{"compound": "Ni3Cu2Al", "space_group": "P-3m1", "method": "r2SCAN meta-GGA", "formation energy [eV/atom]": -0.23}
{"compound": "Mg2Pd3Sb", "space_group": "P-3m1, #164", "method": "GGA-PBEsol", "formation energy [eV/atom]": -0.65}
{"compound": "TiAlMo12", "space_group": "P2/m, #10", "method": "mBEEF", "remark": "doubtful: it includes the strain energy of another functional's geometry", "formation energy [eV/atom]": -0.09}
{"compound": "Nb4AuAlC2", "space_group": "P-6m2, #187", "method": "PET-OMat-S (machine-learned potential)", "formation energy [eV/atom]": -0.47}